Calculated properties

Compound	System	Functional	Remark	ΔRA relative to the clean boundary [fΩ m²]	Specific resistance [fΩ m²]	Average electron reflection coefficient [%]	Specific Landauer conductance (per unit area) [×10¹⁵ S/m²]
hydrogen at a Σ13 (510)[001] symmetrical tilt grain boundary in body-centered cubic tungsten	interstitial, 3.91 solute atoms/nm²	PBEsol + Landauer transport	the same calculation in r2SCAN missed its lab check on pure metals' clean boundaries; may not be converged	-0.066	0.688	39.8	0.5777
P_Si substitutional defect at the (101) twin boundary of MnP-type NiSi	GB solute coverage = 0.99 atoms nm⁻²	LAK + Landauer transport	the same calculation in r2SCAN missed its lab check on pure metals' clean boundaries; a lower structure may exist; may not be converged	-0.030	1.72	51.5	0.2997
Co substituting for Si at the Σ9 (221)[1-10] symmetric tilt grain boundary in fluorite CoSi2	0.79 solute atoms per nm²	LDA + Landauer transport	the same calculation in r2SCAN missed its lab check on pure metals' clean boundaries; a lower, rearranged form isn't counted; what a magnetic solute adds depends strongly on the functional; the functionals differ on the solute's moment; may not be converged; its magnetic state is unsure	0.87	2.74	69.3	0.2526
magnesium at a Σ13 (510)[001] symmetrical tilt grain boundary in body-centered cubic molybdenum	Mo-site substitution, solute areal density 1.32 nm⁻²	LAK + Landauer transport	the same calculation in r2SCAN missed its lab check on pure metals' clean boundaries; may not be converged	0.236	0.861	50.7	0.5882